Ag2LaSbTe3S (space group Pm), with the lattice vectors of Na2LaSbTe3S; HSE (remark: doubtful); hole eff. mass (directional harmonic avg.): 0.320 m₀
Fe2CoNiB4 (space group Pm), Amm2 order; TM; net magnetic moment μ: 0.22 Bohr magnetons per atom
Ge2TiTe4 (space group C2/m); r²SCAN; mass density: 5.816 g/cm³; average nearest-neighbor distance ⟨dNN⟩: 2.792 angstrom; lattice parameter a: 15.37 angstrom; b-axis lattice constant: 4.012 angstrom; lattice constant c: 7.329 angstrom; β (conventional cell): 117.3 °
MnRu2PdCo2 (space group P4mm); PBEsol+DMFT (remark: not the ground state); largest lasting magnetic moment of any d shell in the paramagnetic regime: 3.309 μ_B; maximum short-time (τ = 0) d-shell moment: 3.518 μ_B
VNi (space group P4/mmm), +0.5% uniaxial strain along [001]; PBEsol+DMFT; largest lasting magnetic moment of any d shell in the paramagnetic regime: 0.244 μ_B; maximum short-time (τ = 0) d-shell moment: 1.909 μ_B; quasiparticle mass enhancement factor m*/mb: 1.394
Mg2AgAu3Hg10 (space group Cm); r²SCAN; ΔHf: -0.06 eV per atom
Fe3Co3PdNi5 (space group Pmm2); GGA-PBEsol; average DOS within approximately ±0.4 eV of the Fermi level: 0.844 states/eV per atom; spin polarisation of the electronic states near the Fermi level: -50.34 %; highest spin magnetic moment among all atomic sites: 2.806 μ_B
Ta2Se5 (space group C2/c); r2SCAN0 (remark: doubtful); calculated band gap Eg: 1.05 eV
Si2GeC3 (space group Cm), ordered, space group Cm, 33% unlike pairs; HSE; calculated band gap Eg: 2.54 eV
Pt7In3 (space group C2/m), -1.6% [010] uniaxial strain; r²SCAN; average volume per atom: 16.5 Å^3/atom
Hf4AgIn3 (space group I4/mmm); GGA-PBEsol; average volume per atom: 20.2 Å^3/atom
C14H4S12 (space group P21), -2.4% uniaxial strain along [100]; HSE06+D3; lattice parameter a: 6.329 angstrom; b-axis lattice constant: 18.25 angstrom; lattice constant c: 9.044 angstrom; mass density: 1.869 g/cm³; average nearest-neighbor distance ⟨dNN⟩: 1.432 angstrom; min. S–1NN distance: 1.731 angstrom
Sb2AsTe (space group R-3m); RPA@r2SCAN; ΔHf: 0.08 eV per atom
CdZnTiSe4 (space group I-4); TASK; calculated smallest direct gap: 2.198 eV
dizinc titanate (space group P4_322); r²SCAN; conduction-band effective mass: 1.72 m₀
Sn4HgSe2Te3 (space group R3m); MS1 (remark: doubtful: it includes the strain energy of another functional's geometry); ΔHf: -0.23 eV per atom